According to DFT-LDA, a film with its surfaces parallel to the (001) planes of RbTiSe2 (slab thickness of about 8 Å, indexed in the ordered cell, Se atoms nearest the surface replaced with Te) has an ionisation energy of 4.31 eV.

According to AM05, an AgZnGaTe3(010) slab in Cm (thickness t = 10.8 Å) has an ionisation energy of 4.95 eV.

At the r2SCAN meta-GGA level, a titanium-for-iron substitution (Ti_Fe) in Be12Fe in I4/mmm (site fraction 1/4) shows a density of states N(E) averaged over approximately E_F ± 0.4 eV of 0.176 states/eV per atom, a spin polarization around the Fermi energy of -9.16 %, a net spin magnetization integrated over the cell of 6.477 μB and a largest on-site spin moment of 2.566 μB.

At the r2SCAN meta-GGA level, a PtNi2Cu3(11-20) slab in P-6m2 (thickness t = 7.7 Å) shows a density of states N(E) averaged over approximately E_F ± 0.2 eV of 0.723 states/eV per atom, a spin polarization around the Fermi energy of -46.36 % and a largest on-site spin moment of 0.765 μB.

According to r2SCAN meta-GGA, the (11-20) surface of MgScCu2Ga2 in P-3m1 (10.6 Å film) has a specific surface energy of 1.45 J/m2.

At the DFT-LDA level, Ag substituting for Al in NbRu2Al in Fm-3m (1 in 8) shows a density of states N(E) averaged over approximately E_F ± 0.4 eV of 0.370 states/eV per atom.

According to r2SCAN meta-GGA, a lead-for-tin substitution (Pb_Sn) in atokite (Pd3Sn) (site fraction 1/8) has a theoretical E_gap (HOMO-LUMO) of 0.000 eV.

At the GGA-PBEsol level, the (100) surface of LaScAl2O6 in Imm2 (5.3 Å film) (remark: doubtful: the cells may differ in a second way, such as a distortion that only some of them made, so their differences needn't come from the stated change) shows a specific surface energy of 1.22 J/m2.

At the TM level, a neutral missing zirconium atom (v_Zr) in Zr2TiNi9 in P4/mmm (48-atom supercell, referenced to the pure elements) (remark: doubtful: it includes the strain energy of another functional's geometry) shows a defect formation energy of 3.35 eV.

According to r2SCAN+SOC, a neutral Al-on-Cu antisite in Rh5CuAl4 in P4/mmm (40-atom cell, from the pure elements) (remark: doubtful: it includes the strain energy of another functional's geometry) has a defect formation energy of -2.64 eV.

According to DFT-LDA, a KLiCu2Cl4(001) slab in I222 (thickness t = 16.0 Å) has an ionisation energy of 5.41 eV.

According to rev-vdW-DF2, the (11-20) surface of LaPtPdIn in R3m (4.6 Å film) (remark: doubtful) has a density of states N(E) averaged over approximately E_F ± 0.2 eV of 0.422 states/eV per atom.

At the HSE06 hybrid DFT level, a neutral missing gallium atom (v_Ga) in Sc2Co3Ga in R-3m (24-site supercell) shows a density of states N(E) averaged over approximately E_F ± 0.4 eV of 0.457 states/eV per atom, a spin polarization around the Fermi energy of 0.40 %, a net spin magnetization integrated over the cell of 15.26 μB and a largest on-site spin moment of 1.877 μB.

At the HSE06 hybrid DFT level, Ba2Zn in I4/mmm (remark: doubtful: it includes the strain energy of another functional's geometry) shows a formation energy per atom of -0.13 eV atom⁻¹.

At the r2SCAN meta-GGA level, a germanium-for-boron substitution (Ge_B) (site 2 of 2) in NiB4O7 in Cmcm (12.5% Ge substitution) shows a net spin magnetization integrated over the cell of 3 μB and a largest on-site spin moment of 1.407 μB.

According to optB88-vdW, VIr8 in I4/mmm (remark: doubtful: it includes the strain energy of another functional's geometry) has a formation energy per atom of -0.19 eV atom⁻¹.